DFT results

Ca2OSe [I-42d] was studied in PET-OMat-S (machine-learned potential) (remark: without LO-TO splitting), where its top optical phonon equals 408 cm⁻¹.
Within r²SCAN, Cd₂HgS₃ [P6₃mc, no. 186] (remark: without LO-TO splitting) is found to have a top optical phonon of 292 cm⁻¹.
Within PET-OMAD-S+D3(BJ) (machine-learned potential), GeC [P4₂/mnm, no. 136] (remark: without LO-TO splitting) is found to have a top optical phonon of 813 cm⁻¹.
Within HSE06, MgCd₂S₂Se [Imm2, no. 44] (at 1 GPa) (remark: without LO-TO splitting) is found to have a top optical phonon of 340 cm⁻¹.
Within rVV10, VNICl3 [P-1] (remark: without LO-TO splitting) is found to have a top optical phonon of 1016 cm⁻¹.
Sn₂TiSe₄Te₂ [C2/m, no. 12] was studied in rVV10 (remark: without LO-TO splitting), where its top optical phonon equals 229 cm⁻¹.
Within PET-OMat-S (machine-learned potential), Zr₂Ge [I4/mcm, no. 140] (remark: without LO-TO splitting) is found to have a top optical phonon of 246 cm⁻¹.
Within PBEsol, RuGa₂ [I4/mmm, no. 139] (remark: without LO-TO splitting) is found to have a top optical phonon of 254 cm⁻¹.